Simulation summary

orthorhombic Li<sub>6</sub>Au in #63, (001)-oriented surface by DFT (r2SCAN) → work function 2.7 eV
ZrCuCd2 in I4/mmm by DFT (r2SCAN) → shear modulus 44 GPa, Young's modulus 114 GPa
La2GeS in I41/amd, temperature: 300 by Boltzmann equation in PET-MAD, on a structure that the potential relaxed and DFT didn't → mean width of the phonons, as a share of their frequency, at 300 K by the Boltzmann equation in a learned potential 1.56 %, share of the lattice thermal conductivity that is tunnelling between modes at 300 K by the Boltzmann equation in a learned potential 2.98 %, share of the heat-carrying phonons' scattering that is by four-phonon collisions at 300 K by the Boltzmann equation in a learned potential 7.1 %, free path beyond which half of the heat is carried at 300 K by the Boltzmann equation in a learned potential 28.1 nm
orthorhombic MgZn<sub>2</sub>S<sub>3</sub> in #36 by G0W0 from r²SCAN (with r²SCAN's spin-orbit coupling added) → computed least direct gap by G0W0 with spin-orbit coupling 4.37 eV, computed excess of the least direct gap over the band gap by G0W0 with spin-orbit coupling 0.00 eV
orthorhombic Cu<sub>2</sub>MgIn<sub>2</sub>S<sub>5</sub> in #20 by hybrid DFT (HSE06) → computed least direct gap 1.54 eV
β-ditantalum hydride in #21 by DFT (r2SCAN) → density 15.58 g/cm³, energy above competing phases -17 meV/atom, cohesive energy 6.27 eV/atom, states at Fermi level 0.48 per eV per atom
monoclinic Hg<sub>2</sub>SiF<sub>5</sub> in #8 by r²SCAN+rVV10 → shear modulus 6 GPa, Young's modulus 17 GPa
monoclinic GdCuS<sub>2</sub> in #14, (011)-oriented surface by DFT (r2SCAN) → surface energy 0.6 J/m²
triclinic AgPbF<sub>6</sub> in #2 by hybrid DFT (HSE06) → free path beyond which half of the heat is carried at 300 K by the Boltzmann equation in HSE06 7.0 nm, share of the heat-carrying phonons' scattering that is by four-phonon collisions at 300 K by the Boltzmann equation in HSE06 36.9 %
orthorhombic ScGaO<sub>3</sub> in #62 by hybrid DFT (HSE06) → computed band gap 6.2 eV
tetragonal CuAlGeS<sub>4</sub> in #82 by r²SCAN with the gap of HSE06, with independent particles → film's extinction coefficient k at 193 nm 1.20, film's refractive index n at 193 nm 2.56
monoclinic TlLaO<sub>3</sub> in #11 by G0W0 from r²SCAN, with spin-orbit coupling where it matters, averaged at 300 K, over all directions → mean hole mass by G0W0 2.34 mₑ